1. N–Ne pair (neutral atoms, isolated), lowest state found, V(r)/(Z_1Z_2e²/4πε_0r): scalar-relativistic r2SCAN (remark: not checked against measurements) screening function φ(0.3 Å) 0.229, screening function φ(0.35 Å) 0.187, screening function φ(0.4 Å) 0.152, screening function φ(0.45 Å) 0.122, screening function φ(0.5 Å) 0.0983, screening function φ(0.6 Å) 0.0639
2. Na–Os pair (neutral atoms, isolated), lowest state found, V(r)/(Z_1Z_2e²/4πε_0r): scalar-relativistic r2SCAN (remark: not checked against measurements) screening function φ(0.25 Å) 0.165, screening function φ(0.3 Å) 0.126, screening function φ(0.35 Å) 0.0985, screening function φ(0.4 Å) 0.0783, screening function φ(0.45 Å) 0.0630, screening function φ(0.5 Å) 0.0508
3. P–Zn pair (neutral atoms, isolated), lowest state found, V(r)/(Z_1Z_2e²/4πε_0r): scalar-relativistic r2SCAN (remark: not checked against measurements) screening function φ(0.5 Å) 0.0676, screening function φ(0.6 Å) 0.0467, screening function φ(0.7 Å) 0.0306, screening function φ(0.8 Å) 0.0202, screening function φ(0.9 Å) 0.0138, screening function φ(1 Å) 0.00970
4. He–Mo pair (neutral atoms, isolated), lowest state found, V(r)/(Z_1Z_2e²/4πε_0r): scalar-relativistic r2SCAN (remark: not checked against measurements) screening function φ(0.07 Å) 0.576, screening function φ(0.1 Å) 0.481, screening function φ(0.125 Å) 0.416, screening function φ(0.15 Å) 0.362, screening function φ(0.2 Å) 0.281, screening function φ(0.25 Å) 0.228
5. N–Cu pair (neutral atoms, isolated), lowest state found, V(r)/(Z_1Z_2e²/4πε_0r): scalar-relativistic r2SCAN (remark: not checked against measurements) screening function φ(0.9 Å) 0.0123, screening function φ(1 Å) 0.00791, screening function φ(1.1 Å) 0.00471, screening function φ(1.2 Å) 0.00244, screening function φ(1.3 Å) 0.000884, screening function φ(1.4 Å) -0.000143
6. In–I pair (neutral atoms, isolated), lowest state found, V(r)/(Z_1Z_2e²/4πε_0r): scalar-relativistic r2SCAN (remark: not checked against measurements) screening function φ(0.8 Å) 0.0159, screening function φ(0.9 Å) 0.0114, screening function φ(1 Å) 0.00803, screening function φ(1.1 Å) 0.00564, screening function φ(1.2 Å) 0.00399, screening function φ(1.3 Å) 0.00285
7. Ne–Cr pair (neutral atoms, isolated), lowest state found, V(r)/(Z_1Z_2e²/4πε_0r): scalar-relativistic r2SCAN (remark: not checked against measurements) screening function φ(0.4 Å) 0.117, screening function φ(0.45 Å) 0.0929, screening function φ(0.5 Å) 0.0739, screening function φ(0.6 Å) 0.0483, screening function φ(0.7 Å) 0.0335, screening function φ(0.8 Å) 0.0246
8. an isolated pair of neutral Mg and Sb atoms, lowest electronic state found, the interaction energy over the bare nuclei's repulsion: scalar-relativistic r2SCAN (remark: not checked against measurements) screening function φ(0.6 Å) 0.0462, screening function φ(0.7 Å) 0.0336, screening function φ(0.8 Å) 0.0243, screening function φ(0.9 Å) 0.0170, screening function φ(1 Å) 0.0120, screening function φ(1.1 Å) 0.00860
9. an isolated pair of neutral He and Tc atoms, lowest electronic state found, the interaction energy over the bare nuclei's repulsion: scalar-relativistic r2SCAN (remark: not checked against measurements) screening function φ(0.3 Å) 0.188, screening function φ(0.35 Å) 0.155, screening function φ(0.4 Å) 0.127, screening function φ(0.45 Å) 0.104, screening function φ(0.5 Å) 0.0847
10. Mo–Au pair (neutral atoms, isolated), lowest state found, V(r)/(Z_1Z_2e²/4πε_0r): scalar-relativistic r2SCAN (remark: not checked against measurements) screening function φ(0.8 Å) 0.0118, screening function φ(0.9 Å) 0.00795, screening function φ(1 Å) 0.00541, screening function φ(1.1 Å) 0.00371, screening function φ(1.2 Å) 0.00257, screening function φ(1.3 Å) 0.00178
11. Al–Si pair (neutral atoms, isolated), lowest state found, V(r)/(Z_1Z_2e²/4πε_0r): scalar-relativistic r2SCAN (remark: not checked against measurements) screening function φ(0.9 Å) 0.0247, screening function φ(1 Å) 0.0187, screening function φ(1.1 Å) 0.0144, screening function φ(1.2 Å) 0.0111, screening function φ(1.3 Å) 0.00847, screening function φ(1.4 Å) 0.00610
12. an isolated pair of neutral N and Ge atoms, lowest electronic state found, the interaction energy over the bare nuclei's repulsion: scalar-relativistic r2SCAN (remark: not checked against measurements) screening function φ(1.5 Å) -0.00142
13. Nb–Tl pair (neutral atoms, isolated), lowest state found, V(r)/(Z_1Z_2e²/4πε_0r): scalar-relativistic r2SCAN (remark: not checked against measurements) screening function φ(0.8 Å) 0.0123, screening function φ(0.9 Å) 0.00843, screening function φ(1 Å) 0.00589
14. Li–V pair (neutral atoms, isolated), lowest state found, V(r)/(Z_1Z_2e²/4πε_0r): scalar-relativistic r2SCAN (remark: not checked against measurements; r2SCAN's free V atom has a configuration that isn't the lowest in CCSD(T)) screening function φ(1.1 Å) 0.0130, screening function φ(1.2 Å) 0.00945, screening function φ(1.3 Å) 0.00701, screening function φ(1.4 Å) 0.00507, screening function φ(1.5 Å) 0.00364, screening function φ(1.6 Å) 0.00255
15. an isolated pair of neutral Be and Cr atoms, lowest electronic state found, the interaction energy over the bare nuclei's repulsion: scalar-relativistic r2SCAN (remark: not checked against measurements) screening function φ(0.3 Å) 0.195, screening function φ(0.35 Å) 0.155, screening function φ(0.4 Å) 0.126, screening function φ(0.45 Å) 0.105, screening function φ(0.5 Å) 0.0878, screening function φ(0.6 Å) 0.0621
16. V–Cs pair (neutral atoms, isolated), lowest state found, V(r)/(Z_1Z_2e²/4πε_0r): scalar-relativistic r2SCAN (remark: not checked against measurements; r2SCAN's free V atom has a configuration that isn't the lowest in CCSD(T)) screening function φ(2.8 Å) -6.37e-05
17. Mg–Au pair (neutral atoms, isolated), lowest state found, V(r)/(Z_1Z_2e²/4πε_0r): scalar-relativistic r2SCAN (remark: not checked against measurements) screening function φ(1.2 Å) 0.00423, screening function φ(1.3 Å) 0.00292, screening function φ(1.4 Å) 0.00199, screening function φ(1.5 Å) 0.00132, screening function φ(1.6 Å) 0.000831, screening function φ(1.8 Å) 0.000209
18. Ca–W pair (neutral atoms, isolated), lowest state found, V(r)/(Z_1Z_2e²/4πε_0r): scalar-relativistic r2SCAN (remark: not checked against measurements; lacks spin-orbit coupling, which matters here) screening function φ(1 Å) 0.00656, screening function φ(1.1 Å) 0.00460, screening function φ(1.2 Å) 0.00325, screening function φ(1.3 Å) 0.00228, screening function φ(1.4 Å) 0.00156, screening function φ(1.5 Å) 0.00104
19. an isolated pair of neutral C and Au atoms, lowest electronic state found, the interaction energy over the bare nuclei's repulsion: scalar-relativistic r2SCAN (remark: not checked against measurements) screening function φ(0.2 Å) 0.219, screening function φ(0.25 Å) 0.169, screening function φ(0.3 Å) 0.133, screening function φ(0.35 Å) 0.104, screening function φ(0.4 Å) 0.0830, screening function φ(0.45 Å) 0.0670
20. Br–Bi pair (neutral atoms, isolated), lowest state found, V(r)/(Z_1Z_2e²/4πε_0r): scalar-relativistic r2SCAN (remark: not checked against measurements) screening function φ(0.35 Å) 0.0832, screening function φ(0.4 Å) 0.0657, screening function φ(0.45 Å) 0.0521, screening function φ(0.5 Å) 0.0413, screening function φ(0.6 Å) 0.0270, screening function φ(0.7 Å) 0.0185
21. Ru–Xe pair (neutral atoms, isolated), lowest state found, V(r)/(Z_1Z_2e²/4πε_0r): scalar-relativistic r2SCAN (remark: not checked against measurements) screening function φ(0.8 Å) 0.0155, screening function φ(0.9 Å) 0.0111, screening function φ(1 Å) 0.00800, screening function φ(1.1 Å) 0.00574, screening function φ(1.2 Å) 0.00412, screening function φ(1.3 Å) 0.00294
22. an isolated pair of neutral Co and Rh atoms, lowest electronic state found, the interaction energy over the bare nuclei's repulsion: scalar-relativistic r2SCAN (remark: not checked against measurements; r2SCAN's free Co atom has a configuration that isn't the lowest in CCSD(T)) screening function φ(1.5 Å) 0.000540, screening function φ(1.6 Å) 0.000226, screening function φ(1.8 Å) -0.000153, screening function φ(2 Å) -0.000292
23. F–Br pair (neutral atoms, isolated), lowest state found, V(r)/(Z_1Z_2e²/4πε_0r): scalar-relativistic r2SCAN (remark: not checked against measurements) screening function φ(1 Å) 0.00897, screening function φ(1.1 Å) 0.00529, screening function φ(1.2 Å) 0.00286, screening function φ(1.3 Å) 0.00127, screening function φ(1.4 Å) 0.000243, screening function φ(1.5 Å) -0.000407
24. an isolated pair of neutral He and Te atoms, lowest electronic state found, the interaction energy over the bare nuclei's repulsion: scalar-relativistic r2SCAN (remark: not checked against measurements) screening function φ(0.8 Å) 0.0309, screening function φ(0.9 Å) 0.0217, screening function φ(1 Å) 0.0151, screening function φ(1.1 Å) 0.0105, screening function φ(1.2 Å) 0.00741, screening function φ(1.3 Å) 0.00534
25. an isolated pair of neutral F and Tc atoms, lowest electronic state found, the interaction energy over the bare nuclei's repulsion: scalar-relativistic r2SCAN (remark: not checked against measurements; r2SCAN's free Tc atom has a configuration that isn't the lowest in CCSD(T)) screening function φ(1.4 Å) 0.000414, screening function φ(1.5 Å) -0.000406, screening function φ(1.6 Å) -0.000940
26. Ag–Lu pair (neutral atoms, isolated), lowest state found, V(r)/(Z_1Z_2e²/4πε_0r): scalar-relativistic r2SCAN (remark: not checked against measurements) screening function φ(0.9 Å) 0.00711, screening function φ(1 Å) 0.00480, screening function φ(1.1 Å) 0.00329, screening function φ(1.2 Å) 0.00228, screening function φ(1.3 Å) 0.00158, screening function φ(1.4 Å) 0.00109
27. H–Ir pair (neutral atoms, isolated), lowest state found, V(r)/(Z_1Z_2e²/4πε_0r): scalar-relativistic r2SCAN (remark: not checked against measurements; lacks spin-orbit coupling, which matters here) screening function φ(0.45 Å) 0.0731, screening function φ(0.5 Å) 0.0592, screening function φ(0.6 Å) 0.0386, screening function φ(0.7 Å) 0.0250, screening function φ(0.8 Å) 0.0156, screening function φ(0.9 Å) 0.00908
28. Ni–Mo pair (neutral atoms, isolated), lowest state found, V(r)/(Z_1Z_2e²/4πε_0r): scalar-relativistic r2SCAN (remark: not checked against measurements) screening function φ(1.2 Å) 0.00275, screening function φ(1.3 Å) 0.00176, screening function φ(1.4 Å) 0.00109, screening function φ(1.5 Å) 0.000637, screening function φ(1.6 Å) 0.000338, screening function φ(1.8 Å) 1.2e-05
29. an isolated pair of neutral Tc and Ba atoms, lowest electronic state found, the interaction energy over the bare nuclei's repulsion: scalar-relativistic r2SCAN (remark: not checked against measurements; r2SCAN's free Tc atom has a configuration that isn't the lowest in CCSD(T)) screening function φ(1.8 Å) 0.000204, screening function φ(2 Å) -9.59e-06, screening function φ(2.2 Å) -9.87e-05
30. Al–Tc pair (neutral atoms, isolated), lowest state found, V(r)/(Z_1Z_2e²/4πε_0r): scalar-relativistic r2SCAN (remark: not checked against measurements; r2SCAN's free Tc atom has a configuration that isn't the lowest in CCSD(T)) screening function φ(0.9 Å) 0.0171, screening function φ(1 Å) 0.0122, screening function φ(1.1 Å) 0.00853, screening function φ(1.2 Å) 0.00593, screening function φ(1.3 Å) 0.00405, screening function φ(1.4 Å) 0.00273
31. K–Sc pair (neutral atoms, isolated), lowest state found, V(r)/(Z_1Z_2e²/4πε_0r): scalar-relativistic r2SCAN (remark: not checked against measurements) screening function φ(0.2 Å) 0.270, screening function φ(0.25 Å) 0.217, screening function φ(0.3 Å) 0.172, screening function φ(0.35 Å) 0.137, screening function φ(0.4 Å) 0.112, screening function φ(0.45 Å) 0.0916
32. Sn–Ir pair (neutral atoms, isolated), lowest state found, V(r)/(Z_1Z_2e²/4πε_0r): scalar-relativistic r2SCAN (remark: not checked against measurements) screening function φ(0.9 Å) 0.00776, screening function φ(1 Å) 0.00545